Calculated properties

Within DFT (PBEsol), a substitutional Nb impurity at the Re site in WReO6 (space group No. 123) (1 in 4) (remark: doubtful) is found to have a substitutional energy of -3.03 eV.
Within PBE+D3(BJ), a substitutional Hg impurity at the Al site (site 1 of 4) in InAl2N3 (space group No. 156) (1 in 12) (remark: doubtful: it includes the strain energy of another functional's geometry) is found to have a substitutional energy of 5.96 eV.
Within DFT (PBE), a substitutional Sb impurity at the S site (next to 2 Cd and 2 Hg) in Cd2HgS3 (space group No. 8) (1 in 15) is found to have a substitutional energy of 2.00 eV.
A substitutional Sr impurity at the Ba site in BaB6 (barium hexaboride) (space group No. 221) (1 in 4) was studied in r2SCAN meta-GGA, where its substitutional energy equals -0.09 eV.
Within SevenNet-l3i5+D3(BJ) (machine-learned potential), a substitutional Sb impurity at the Te site in ordered CdSe0.5Te0.5 (space group No. 156) (1 in 9) is found to have a substitutional energy of 1.17 eV.
Within WC, W substituting for Nb in TiNbCo4 (space group F-43m) (1 in 4) (remark: doubtful: it includes the strain energy of another functional's geometry) is found to have a substitutional energy of 0.65 eV.
Within RPBE, a substitutional Ni impurity at the Co site in IrCoCu2Al4 (space group No. 35) (1 in 4) (remark: doubtful: it includes the strain energy of another functional's geometry) is found to have a substitutional energy of 0.20 eV.
A substitutional Ge impurity at the P site in InGaPAs (space group No. 160) (1 in 7) was studied in DFT (PBE), where its substitutional energy equals 1.56 eV.
Within DFT (PBE), Ag substituting for In in Pt5InP (space group P4/mmm) (1 in 4) is found to have a substitutional energy of 1.51 eV.
Within r2SCAN meta-GGA, Zn substituting for Ga (6-fold site) in InGaSb2 (space group Cm) (1 in 8) is found to have a substitutional energy of 0.08 eV.
Within DFT (PBEsol), a substitutional Cu impurity at the Ru site in NbRuAl2 (space group No. 119) (1 in 8) is found to have a substitutional energy of 1.10 eV.
Within PET-OMat-S (machine-learned potential), Sn substituting for Si in VCoSi (space group F-43m) (1 in 8) is found to have a substitutional energy of 1.66 eV.
Within PET-OMat-S (machine-learned potential), Sn substituting for Sb in Ga3PAsSb (space group P3m1) (1 in 4) is found to have a substitutional energy of 0.52 eV.
Cu substituting for Fe in FeCo3B2 (space group Fmm2) (1 in 6) was studied in DFT (PBE), where its substitutional energy equals 0.69 eV.
A substitutional Cd impurity at the Al site in ordered Ga0.5Al0.5P (space group No. 160) (1 in 7) was studied in PET-OMat-S (machine-learned potential), where its substitutional energy equals 1.06 eV.
C substituting for N (site 2 of 4) in Ti8N5 (space group P-4m2) (1 in 10) was studied in DFT (PBEsol), where its substitutional energy equals 2.21 eV.